Calculated properties

We ran detailed balance with unit sticking on optB88-vdW//rev-vdW-DF2 on SiHCl3* on Rh(211) (remark: the same calculation in rev-vdW-DF2 missed its lab check on binding energies; some starts fell apart, so it may be short-lived) and found that its log10(k_des/s⁻¹) at 200 °C is 6.3, its log10(k_des/s⁻¹) at 300 °C is 8.0 and its log10(k_des/s⁻¹) at 400 °C is 9.1.